{"compound": "polar orthorhombic (Pca21) Hf0.75Zr0.25O2 with Ti on 3.12% of the cation sites", "system": "stress-free, one quasi-random Hf23Zr8TiO64 cell, single domain, axis 1 the long one and 3 along the polarization as counted from fluorite", "method": "r2SCAN+rVV10", "remark": "not checked against measurements", "elastic tensor component C11 [GPa]": 386, "elastic tensor component C22 [GPa]": 407, "elastic tensor component C33 [GPa]": 395, "elastic tensor component C23 [GPa]": 129, "elastic tensor component C13 [GPa]": 109, "elastic tensor component C12 [GPa]": 147}
{"compound": "Ho-substituted polar orthorhombic Hf0.5Zr0.5O2 with Ho on 12.5% of cation sites and 3.12% of the O sites vacant to compensate it", "system": "stress-free, one quasi-random Hf14Zr14Ho4O62 cell, single domain, axis 1 the long one and 3 along the polarization as counted from fluorite", "method": "r2SCAN+rVV10", "remark": "not checked against measurements", "elastic tensor component C11 [GPa]": 339, "elastic tensor component C22 [GPa]": 382, "elastic tensor component C33 [GPa]": 386, "elastic tensor component C23 [GPa]": 133, "elastic tensor component C13 [GPa]": 118, "elastic tensor component C12 [GPa]": 148}
{"compound": "polar orthorhombic (Pca21) Hf0.5Zr0.5O2 with Ti on 12.5% of the cation sites", "system": "(111) film at -2% biaxial strain, one quasi-random Hf14Zr14Ti4O64 cell, single domain, axis 1 the long one and 3 along the polarization as counted from fluorite", "method": "DFT-PBEsol", "remark": "not checked against measurements", "elastic tensor component C11 [GPa]": 402, "elastic tensor component C22 [GPa]": 393, "elastic tensor component C33 [GPa]": 371, "elastic tensor component C23 [GPa]": 131, "elastic tensor component C13 [GPa]": 123, "elastic tensor component C12 [GPa]": 165}
{"compound": "wurtzite ZnO co-doped with Li (16.7% of cation sites) and Ga (16.7% of cation sites)", "system": "stress-free, one quasi-random Zn32Li8Ga8O48 cell, single domain", "method": "DFT-r2SCAN", "remark": "not checked against measurements", "elastic tensor component C11 [GPa]": 179, "elastic tensor component C12 [GPa]": 97, "elastic tensor component C13 [GPa]": 85, "elastic tensor component C33 [GPa]": 179, "elastic tensor component C44 [GPa]": 39}
{"compound": "polar orthorhombic (Pca21) ZrO2 with Al on 6.25% of the cation sites and H on 3.12% of the anion sites", "system": "stress-free, one quasi-random Zr30Al2O62H2 cell, single domain, axis 1 the long one and 3 along the polarization as counted from fluorite", "method": "DFT (LDA)", "remark": "not checked against measurements", "elastic tensor component C11 [GPa]": 369, "elastic tensor component C22 [GPa]": 372, "elastic tensor component C33 [GPa]": 348, "elastic tensor component C23 [GPa]": 125, "elastic tensor component C13 [GPa]": 120, "elastic tensor component C12 [GPa]": 151}